First-principles data

Q: What does DD-PBE0 on HSE06 geometries give for a pair made of a Cu atom occupying a Zn lattice site and a Na atom occupying a Zn lattice site in zincite (ZnO) (charge 0, spin 1, about Cs symmetry, nucleus: Zn with 4 O at 1.96 to 1.97 Å, 3.25 Å from the atom with the most spin, mean of 2 alike)?
A: The zinc-67 nuclear quadrupole coupling constant (NQCC) is 6.86 MHz and the local spin population from Voronoi analysis is 0.005 electrons.